DFT results

formula  functional  minimum adsorbate–surface C–Al distance [Å]  minimum adsorbate–surface C–Cu distance [Å]  C–H bond length in the adsorbate [Å]  length of the longest C-C bond within the adsorbed species [Å]
CH2C(CH)CH2 on the (001) face of Al/Cu-terminated η2-CuAl in the b < c < a setting  rev-vdW-DF2  1.96  2.18  1.10  1.45